Simulation summary

- NaAgTe2O7 in Imma: HSE06 (remark: doubtful: it includes the strain energy of another functional's geometry) mixing enthalpy with respect to Imma Ag2Te2O7 and Imma Na2Te2O7 -8.742 meV per atom
- AgNa3Te4O14 in C2/m: PBEsol mixing enthalpy with respect to Imma Ag2Te2O7 and Imma Na2Te2O7 -0.951 meV per atom